MS0 run on Co₄Ni [Immm], biaxial ε∥ = +1.2%, (100) plane finished: total magnetic moment per atom = 1.56 μB/atom
SG4 run on K₂InF₅ [P4/mmm] finished: formation energy = -2.58 eV/atom
DFT (r2SCAN) run on BeZn₃SeS₃ [Pmm2] finished: highest zone-center phonon frequency of the computed cell = 520.7 cm-1
DFT (PBEsol) run on ZnTa2O6 [C2] finished: static dielectric constant κ = 15.0; vs experiment: ZnTa2O6 (Pbcn): static permittivity 38 (ceramic, microwave frequency)
hybrid DFT (HSE06) run on Cs₂Y₂S₃Te [P3m1], biaxially strained by -4.5% in the (0001) plane, cell otherwise fixed finished: calculated Eg (direct) = 2.022 eV
PET-MAD-S 1.6 (machine-learned potential) run on VMo₂NbC₄ [Cmmm] finished: bulk elastic modulus = 264 GPa
Stillinger-Weber (force field) run on Cd₅HgSe₄Te₂ [P3m1] finished: lowest zone-center optical phonon frequency (negative if imaginary) = 26.93 cm-1
N12 run on CoNiP [P4/nmm] finished: cell volume per atom = 10.7 Å3/atom
optB86b-vdW run on Pt₂NiAl [P4/mmm] finished: near-Fermi-level density of states (DOS, window half-width ≈ 0.2 eV) = 0.915 states/eV per atom, mean Fermi velocity ⟨vF⟩ = 2.857 10⁵ m/s
hybrid DFT (HSE06) run on Pt8NiPd [P4/m], -1.6% biaxial strain in the (001) plane finished: near-Fermi-level density of states (DOS, window half-width ≈ 0.2 eV) = 0.521 states/eV per atom, spin polarisation near the Fermi level = -34.84 %, max. atomic spin moment ms = 1.448 μB
r2SCAN+D3(BJ)-ATM run on RuAgGaAl [F4̄3m] finished: formation energy = -0.16 eV/atom
r2SCAN+rVV10 run on ScHfZnCd [P4mm], lattice parameters set to ScHfZnIn values finished: calculated E_gap = 0.00 eV